First-principles data

slab model of the orthorhombic Pca21 HfO2 (100) surface (free-standing, 6 cation layers), polar c axis, 1 × (3 O → 2 N) per 25 Å² cell on each surface / HSE06 on r2SCAN+rVV10 geometries (remark: not checked against measurements; the k-mesh can miss a band edge) / electron affinity (from the bulk band edge, mean of both faces): 2.84 eV
slab model of the orthorhombic Pca21 Hf0.5Zr0.5O2 (111) surface (free-standing, 5 cation layers), polar c axis, alternating Hf/Zr planes, 4 × (O → NH) per 45 Å² surface cell on each side / one-shot HSE06 on r2SCAN+rVV10 orbitals and geometries (remark: not checked against measurements; sensitive to the arrangement of H; the k-mesh can miss a band edge) / electron affinity (polarization's negative face): 2.16 eV